Within LDA, Hf3Zr3N8 (R-3m, rhombohedral) (remark: doubtful: it includes the strain energy of another functional's geometry) is found to have an energy of mixing from Hf3N4 and Zr3N4 in the Fd-3m structure of -8.756 meV/atom.